Calculated properties

[r2SCAN with spin-orbit coupling in second variation] inverse trirutile Cr₂WO₆ (P4₂/mnm): orbital magnetic moment of the most magnetic atom (r2SCAN) = -0.030 μB